DFT results

HSE06 hybrid DFT run on gallium nitride (GaN), Pt_Ga, charge -1, spin 1, about C3v symmetry, nucleus: Ga with 4 N at 1.90 to 1.96 Å, 3.42 Å from the atom with the most spin, mean of 3 alike finished: quadrupole coupling eQVzz/h of ⁶⁹Ga = -12.6 MHz, field-gradient asymmetry η = 0.09, net spin on the atom (in its Voronoi cell) = 0.002 electrons, net s spin on the atom (in its PAW sphere) = -0.002 electrons, net p spin on the atom (in its PAW sphere) = -0.002 electrons, net d spin on the atom (in its PAW sphere) = 0.003 electrons
PBEsol on HSE06 geometries run on β-gallium(III) oxide, Li_Ga, charge 0, spin 1, on the Ga site with 4 O at a mean 1.84 Å, about C1 symmetry, nucleus: Ga with 4 O at 1.82 to 1.89 Å, 3.54 Å from the atom with the most spin finished: quadrupole coupling eQVzz/h of ⁶⁹Ga = -20.9 MHz, net spin on the atom (in its Voronoi cell) = -0.004 electrons